r²SCAN with HSE06 band edges predicts that interstitial Mn (Mnᵢ) in m-ZrO₂ (remark: a lower state may be missing; a charge may not be stable; a further charge may be stable) has a lowest stable defect charge state of -2 e.
HSE06 predicts that Na at the Mo position (NaMo) in rhombohedral MoS₂ (remark: a charge may not be stable) has a lowest stable defect charge state of -3 e.
r²SCAN with HSE06 band edges predicts that Fe at the Al position (FeAl) in ordered Sc₀.₁₂₅Al₀.₈₇₅N (Cm, monoclinic) (ordered alloy, Wyckoff position 2a, coordinated by 4 N at an average distance of 1.91 Å) (remark: this method missed its lab check) has a lowest stable defect charge state of -2 e.
HSE06 gives C on Ge's site in cristobalite-like GeSe2 (I-42d) (remark: a further charge may be stable; the carriers may be the host's own) a lowest stable defect charge state of -2 e.
r²SCAN with HSE06 band edges predicts that Ru at the Ti position (RuTi) in anatase TiO₂ (I4₁/amd, tetragonal) (remark: a charge may not be stable; a further charge may be stable) has a lowest stable defect charge state of -2 e.
DD-RSH-CAM gives H at the As position (HAs) in zinc-blende AlAs (remark: a charge may not be stable) a lowest stable defect charge state of -2 e.
HSE06 gives interstitial Pd (Pdᵢ) in 4H-SiC (remark: a lower state may be missing; a further charge may be stable; this method missed its lab check) a lowest stable defect charge state of 0.00 e.
DD-RSH-CAM gives Cr at the Zr position (CrZr) in ordered Hf₀.₅Zr₀.₅O₂ (P-1, triclinic) (atomically ordered alloy) (remark: this method missed its lab check) a lowest stable defect charge state of -2 e.
DD-RSH-CAM gives W on B's site in h-BN (P63/mmc) a lowest stable defect charge state of -2 e.
HSE06 gives Ru on La's site in hexagonal La2O3 (P-3m1) (remark: a further charge may be stable) a lowest stable defect charge state of -3 e.
DD-RSH-CAM gives Cr at the Ga position (CrGa) in beta-Ga₂O₃ (4i Wyckoff site, 6 O neighbours, mean distance 2.00 Å) (remark: this method missed its lab check) a lowest stable defect charge state of 0.00 e.
r²SCAN+rVV10 with HSE06 band edges gives interstitial Zn (Znᵢ) in zinc-blende AlSb (remark: a lower state may be missing) a lowest stable defect charge state of 0.00 e.